Within r²SCAN, an O atom (bonded to 1 In, 1 Ga and 1 Zn; 2.83 Å from the defect) at an O vacancy holding one H (charge +1; as H on metal; the missing O was bonded to 2 In, 1 Ga and 1 Zn; nearest metals Ga at 1.7 Å, In at 2.4 Å, Zn at 2.6 Å, In at 2.8 Å and Zn at 3.2 Å) in amorphous InGaZnO4 (remark: not checked against measurements; a learned potential made the glass; without the cell's charged background, about 0.2 eV higher per unit of positive charge; with the core hole its sign may differ) is found to have an initial-state contribution to the O 1s binding energy shift from the average over O atoms in the defect-free film of 0.13 eV and an initial-state O 1s core-level binding energy shift relative to the same atom in the defect-free structure of 0.07 eV.
Within r²SCAN, Br_{O} in sapphire (Al2O3) (in its lowest form at each charge) (remark: not checked against measurements) is found to have a minimum eigenvalue of the elastic dipole tensor P(q = +1), electron chemical potential at the VBM (positive for a defect that expands the host) of 16.5 eV, a P2 (principal elastic dipole components ordered P1 ≤ P2 ≤ P3, positive = expansive), q = +1, EF = E_VBM of 23.8 eV and a highest elastic dipole principal value for the defect with charge +1, Fermi level at the top of the valence band (expansion positive) of 38.5 eV.
An O atom (bonded to 2 In, 1 Ga and 1 Zn; 2.48 Å from the defect) at interstitial H (charge +1; as a hydroxyl; nearest metals Zn at 2.2 Å, Zn at 2.5 Å, In at 2.6 Å, In at 2.7 Å and Ga at 2.9 Å) in In-Ga-Zn oxide (amorphous, 5:1:6 metal atomic ratio) was studied in LAK on r²SCAN geometries (remark: such values missed their lab check; a learned potential made the glass), where its oxygen-17 quadrupolar coupling C_Q equals -2.89 MHz.
Within PW6B95-D3(BJ)//ωB97X-D3(BJ), gas-phase ligand exchange between SiH3N(CH3)2 and AlCl3 to form SiH2ClN(CH3)2 and AlHCl2 (remark: not checked against measurements) is found to have a reaction enthalpy ΔHr (298 K) of 31.1 kJ/mol.
Within HSE, Al_{Hf} in Hf1 O2 (Pca2_1) (in its lowest form at each charge) (remark: not checked against measurements) is found to have a minimum eigenvalue of the elastic dipole tensor P(q = -1), electron chemical potential at the VBM (positive for a defect that expands the host) of -7.8 eV, a P2 (principal elastic dipole components ordered P1 ≤ P2 ≤ P3, positive = expansive), q = -1, EF = E_VBM of -5.5 eV and a highest elastic dipole principal value for the defect with charge -1, Fermi level at the top of the valence band (expansion positive) of 3.8 eV.
solid Zr(C5H5)2(CH3Se)2 (CH3Se has SMILES C[Se-]) (molecular crystal, space group P41212, 4 formula units per primitive cell, hypothetical packing copied from the Hf analogue) was studied in rev-vdW-DF2 (remark: this method missed its lab check on differences between like compounds; this functional's sublimation energies depend on the pseudopotentials), where its magnitude of the static lattice energy (vibrations neglected) equals 126.7 kJ/mol, its ΔH_sub(298 K) estimated as ΔE_static − 2RT equals 121.7 kJ/mol, its crystal dissociation energy into unrelaxed monomers equals 130.1 kJ/mol and its ΔE_intra (crystal conformation → relaxed gas-phase conformation) equals -3.4 kJ/mol.
The band of the antisymmetric Si-O stretch of O bonded to two Si (mixed with the rock of CH3 bonded to N; one mode per cell) at the reacting site after the step O-H* + SiMe3(NMe2) → O-SiMe2(NMe2)* + CH4 on a-SiO2 terminated by OH at an areal density of 4.1 nm⁻² (1.5 nm² cell) was studied in r²SCAN+rVV10 (remark: such values missed their lab check in r2SCAN+rVV10; one small patch, and a learned potential made the glass; noisy force constants; the product may have lower forms), where its harmonic normal-mode frequency equals 1133 cm^-1 and its ω_harm (D in place of H) equals 1133 cm^-1.
Within PBEsol ΔSCF on r²SCAN+rVV10 geometries, a Si atom (bonded to N and 3 C) of intact adsorbed SiMe3(NMe2) on Ru(0001), with a quarter layer of O in hcp hollows (2×2) (coverage 0.99 per nm²) (remark: its lab check passed, but had no case like this; the hole is probably overscreened in this small cell) is found to have a Si 2p3/2 core-electron binding energy (CEBE) from EF on a scale anchored to one measured line of 100.60 eV.
Within PBEsol + Boltzmann transport with a constant mean free path, Hf2 Hg1 (I4/mmm) (r2SCAN structure) (remark: not checked against measurements; the lattice has imaginary phonons at 295 K in one or more functionals) is found to have a transverse orbital magnetoresistance Δρ/ρ at Bλ = 100 T nm (averaged over three axes) of 0.68 %, a transverse orbital magnetoresistance Δρ/ρ at Bλ = 1000 T nm (averaged over three axes) of 28 %, an orbital contribution to the longitudinal magnetoresistance at Bλ = 100 T nm, averaged over x, y and z of 0.25 % and an orbital contribution to the longitudinal magnetoresistance at Bλ = 1000 T nm, averaged over x, y and z of 8.6 %.
SiH3Cl adsorbed on Si-terminated ZrSi2(021) (axes c < a < b) was studied in optB88-vdW//rev-vdW-DF2 (remark: the same calculation in rev-vdW-DF2 missed its lab check on binding energies), where its adsorption free energy in the harmonic approximation at 200 °C and 10 Pa equals 0.64 eV, its adsorption free energy in the harmonic approximation at 300 °C and 10 Pa equals 0.87 eV and its adsorption free energy in the harmonic approximation at 400 °C and 10 Pa equals 1.10 eV.
Within r²SCAN molecular dynamics, one impact of a neutral 15 eV He atom on bare W(100) (incident along the normal, on a line that passes 1.81 Å from W at the top and 1.89 Å from W at the top, slab at 0 K, depths below the host's highest atom, negative above it) (remark: one trajectory, not a mean) is found to have a distance from the projectile to the nearest atom at 301.3 fs of 1.66 Å.
an interstitial H atom near the interface of a HfO2 layer on Si(001) (3.7 Å into the Si from interface 1, the upper (001) face of Si against HfO2, bonded to 2 Si at charge +1, bonded to 1 Si at charge -1) was studied in HSE (remark: one site in one model), where its net spin magnetic moment in charge state 0 equals 1 μ_B, its nearest-neighbor distance of the H atom, to Si, charge state 0 equals 1.622 Å, its IAO-based partial atomic charge on H at total charge 0 equals -0.11 e and its Hirshfeld spin population of the most spin-polarized atom, Si, charge state 0 equals 0.25 μ_B.